According to r2SCAN, Zn2MnVN4 (I-42m) (remark: the magnetic order is undecided) has a largest atomic moment of 3.13 μB, a magnetisation of 0.00 T, a size of the spin polarisation at Fermi level of 0.00 % and a lead of parallel spins over the best other order of -1 meV per magnetic atom.
According to r2SCAN, CrB-type YCo has a largest atomic moment of 1.48 μB, a magnetisation of 0.00 T, a size of the spin polarisation at Fermi level of 0.00 % and a lead of parallel spins over the best other order of -65 meV per magnetic atom. As measured, YCo (amorphous) has a saturation moment per atom of 0.3 μB (film, 4.2 K).
At the r2SCAN level, B1 Sc4 (R$\bar{3}$m, No. 166) (remark: the magnetic order is undecided) shows a largest atomic moment of 0.60 μB, a magnetisation of 0.01 T, a size of the spin polarisation at Fermi level of 2 % and a lead of parallel spins over the best other order of -6.1 meV per magnetic atom.
According to r2SCAN+rVV10, Al1 As4 Mn3 Mo1 (P2$_{1}$/m, No. 11) (remark: the magnetic order is undecided) has a largest atomic moment of 3.92 μB, a magnetisation of 0.71 T, a size of the spin polarisation at Fermi level of 24 % and a lead of parallel spins over the best other order of -2 meV per magnetic atom.